First-principles data

MgCdTe2 (I-42d), at 300 K by r2SCAN+rVV10 -> phonon frequency below which 50% of the heat is carried 23 cm-1, phonon frequency below which 90% of the heat is carried 57 cm-1